Calculated properties

* LaPtSb [P6₃mc]: MACE-MPA-0 (machine-learned potential) volume 26.0 A^3/atom
* W₄Mo [Fmmm], +0.8% uniaxial strain along [010]: HSE06 volume 15.8 A^3/atom